Crystal	Space group	Case	Method	Remark	Result	expt.
Ta2N	P-31m	-	LDA	-	near-Fermi-level density of states (DOS, window half-width ≈ 0.4 eV) 0.372 states/eV per atom	-
monoclinic BaHgPb	No. 12	Sr dopant on a Ba site (SrBa), 12.5% Sr	PBEsol	-	near-Fermi-level density of states (DOS, window half-width ≈ 0.4 eV) 0.347 states/eV per atom	-
α-manganese monoarsenide	-	-	PBE	-	near-Fermi-level density of states (DOS, window half-width ≈ 0.4 eV) 0.717 states/eV per atom; spin polarization near the Fermi level -19.46 %; maximum spin magnetic moment on a single atom 2.881 μ_B	ordered moment 3.4 μB (NiAs type, for Mn)
triclinic HfTiN2	No. 1	neutral Hf vacancy (VHf) (site 3 of 3), 24-atom cell	LDA	-	near-Fermi-level density of states (DOS, window half-width ≈ 0.4 eV) 0.336 states/eV per atom	-
hexagonal NbMoS4	No. 187	neutral S vacancy (VS) (next to 3 Mo), 24-atom cell	GFN1-xTB (tight binding)	-	near-Fermi-level density of states (DOS, window half-width ≈ 0.4 eV) 0.581 states/eV per atom	-
CaF2-type cobalt disilicide	-	Cu dopant on a Co site (CuCo), 1 in 8	r2SCAN	-	near-Fermi-level density of states (DOS, window half-width ≈ 0.4 eV) 0.258 states/eV per atom	-
monoclinic tin monocarbide	No. 12	-	rev-vdW-DF2	-	near-Fermi-level density of states (DOS, window half-width ≈ 0.4 eV) 0.151 states/eV per atom	-
tetragonal MgRuSn4	No. 140	Cd dopant on a Mg site (CdMg), 1 in 4	PBE	doubtful	near-Fermi-level density of states (DOS, window half-width ≈ 0.4 eV) 0.252 states/eV per atom	-
GeSi7	R3	neutral Si vacancy (site 1 of 3), 32-atom cell	PBEsol	-	near-Fermi-level density of states (DOS, window half-width ≈ 0.4 eV) 0.184 states/eV per atom	-
α-titanium(III) bromide	-	neutral Ti on the Br site (TiBr), 32-atom cell	vdW-DF-C09	doubtful: the average over energy may be far from the value at the Fermi level itself, and can even change the other way	near-Fermi-level density of states (DOS, window half-width ≈ 0.4 eV) 0.637 states/eV per atom	-
Nb	Im-3m	-	r2SCAN	-	near-Fermi-level density of states (DOS, window half-width ≈ 0.4 eV) 1.338 states/eV per atom	-
B1 indium mononitride	-	neutral O interstitial (O_i), 32-atom cell	PBEsol	-	near-Fermi-level density of states (DOS, window half-width ≈ 0.4 eV) 0.017 states/eV per atom	-
ScAl	R-3m	Zn substituting for Al, under +4.5% of biaxial strain in the (111) plane, 1 in 16	PBEsol	-	near-Fermi-level density of states (DOS, window half-width ≈ 0.4 eV) 0.593 states/eV per atom	-
triclinic Mo2CrWB16	No. 2	-	r2SCAN	-	near-Fermi-level density of states (DOS, window half-width ≈ 0.4 eV) 0.102 states/eV per atom	-
trigonal GeSi5C5Sn	No. 156	In dopant on a Si site (InSi) (site 1 of 5), 1 in 15	PBEsol	-	near-Fermi-level density of states (DOS, window half-width ≈ 0.4 eV) 0.097 states/eV per atom	-
tetragonal ThSbSe	No. 129	-	r²SCAN+SOC	-	near-Fermi-level density of states (DOS, window half-width ≈ 0.4 eV) 0.479 states/eV per atom	-